Simulation summary

Formula	Space group	Theory	Result
GaKGeTe3	Cmcm	r2SCAN+rVV10	Im ε_inter at ħω = 0.5 eV 0.15; Im ε_inter at ħω = 0.75 eV 7.1; Im ε_inter at ħω = 1 eV 4.0; Im ε_inter at ħω = 1.25 eV 3.1; Im ε_inter at ħω = 1.5 eV 4.3; Im ε_inter at ħω = 2 eV 6.0
C21H15FO2S	P2_1	r2SCAN+rVV10 shifted to the HSE06 gap	energy at which direct absorption first reaches 1 per micrometre 3.63 eV; calculated E_onset − E_g 0.06 eV; energy at which direct absorption first reaches 10 per micrometre 3.63 eV; direct-transition absorption coefficient α(589 nm) 0.00 per μm; theoretical maximum power conversion efficiency of a 0.5 μm thick solar cell from direct absorption 0.8 %